First-principles data

crystal, theory, shortest C–Ir bond length between adsorbate and surface [Å], longest intra-adsorbate C-C bond length [Å]
cyclic CCCH2CHCCHCH2CH adsorbed on the Ir(111) surface, rev-vdW-DF2, 2.02, 1.53